Calculated properties

gas-phase protolysis Pt(CH3)(cod)Cl + HCl → Pt(cod)Cl2 + CH4, cod: 1,5-cyclooctadiene | PW6B95-D3(BJ)//ωB97X-D3(BJ) (remark: the same calculation in ωB97M-V missed its lab check on activation energies) | enthalpy of the singlet transition state relative to the separated reactants at 298 K 79.2 kJ/mol
adsorbed CH3CHCH → adsorbed CH3CCH + adsorbed H on η2-CuAl(001) with Al/Cu termination, lattice axes labelled so that b < c < a | harmonic transition-state theory on RPBE//rev-vdW-DF2 | decadic logarithm of the forward rate coefficient in s⁻¹ at 200 °C 1.8 | decadic logarithm of the forward rate coefficient in s⁻¹ at 300 °C 3.6 | decadic logarithm of the forward rate coefficient in s⁻¹ at 400 °C 4.9 | base-10 logarithm of the per-site reverse rate constant in s⁻¹ at 300 °C and unit coverages 4.4
reconstructed SrO-terminated tetragonal SrTiO3(001) after hydroxylation, with bridging OH on two Sr and lattice OH, carrying 6.6 adsorbed HCl per nm², surface unit cell of 1.21 nm² | HSE06//r2SCAN+rVV10 (remark: a rebuilt layer, which a real surface needn't reach) | change in vacuum level on surface modification, aligned to the potential in the slab interior 2.12 eV
Si, substitutional iridium, total magnetic moment 1 μB for q = 0 and 0 μB for q = -1 | r2SCAN (remark: one charge would lose its carrier to a band; such energies were too low in their lab check) | optical ionization energy (vertical) for electron detrapping from charge -1 0.12 eV | vertical optical emission energy, defect to valence band, charge -1 before capture 0.65 eV
interstitial O in a non-crystalline In-Ga-Zn mixed oxide (In:Ga:Zn = 1:1:2 by moles of metal) | r2SCAN (remark: a learned potential made the glass; not checked against measurements; it may sooner change its charge at some sites; a lower hop is often missed) | standard deviation over sites of the lowest single-hop barrier (charge -2, the spare oxide ion moves on) 0.38 eV
gas-phase Fe(CO)3⁺ production via e⁻ + Fe(CO)3(PF3) → Fe(CO)3⁺ + PF3 + 2e⁻ | PBE0-D3(BJ)//ωB97X-D3(BJ) (remark: not checked against measurements; a ground state's spin is unsure) | thermochemical onset at 0 K 8.42 eV
a free-standing (001) film of 6 cation layers cut from θ (C2/m) Al2O3, indexed on a 11.8 × 2.9 × 5.6 Å cell, 2×1 cell, with 1 × (O replaced by 2 F) on each face per 34 Å² cell | LDA on r2SCAN+rVV10 geometries (remark: not checked against measurements) | oxygen-to-fluorine substitution energy of the bare film per O replaced by 2 F (reactant HF, byproduct H2O, negative if favorable) -2.820 eV
substitutional Si on the Ga site near the interface of Al2O3 on GaN(0001), distance from interface 1 0.9 Å, within GaN, (0001) Ga-face in contact with Al2O3 | HSE06 (remark: one site in one model; one charge is only metastable; this method missed its lab check) | thermodynamic charge transition level ε(+1/-1) referenced to the GaN valence band maximum 4.00 eV
gaseous InF2, name: indium difluoride | binary-encounter-Bethe (BEB) theory on Hartree-Fock orbitals with an ωB97M-V threshold (remark: this method missed its lab check) | maximum total electron-impact ionization cross section 5.59 Å²
cubic ordered Mg0.25Zn0.75Se (P-43m, No. 215), copper on the zinc site, ordered alloy | DD-RSH-CAM (remark: less sure for a partly filled d or f shell; this method missed its lab check) | (0/-1) charge transition level above the VBM 1.99 eV | (0/-1) charge transition level below the CBM 1.39 eV
wurtzite ZnO (P63mc), B on O's site, charge +3, B relaxed off the site, like an interstitial beside a vacancy | r2SCAN | on-site spring constant k_min of boron in the most compliant direction 13.1 eV/Å² | B self-force constant in the principal direction of intermediate stiffness 35.4 eV/Å² | largest eigenvalue of the on-site force-constant matrix of B 47.0 eV/Å²
SnSSe (S/Sn/Se, bottom to top) atop monolayer ZrS2, AbC CaB stacking, site letters run upward, cations lowercase and anions uppercase, layers constrained to equal in-plane lattice constants | rev-vdW-DF2 (remark: not checked against measurements) | potential step (top vacuum minus bottom vacuum) 451.2 mV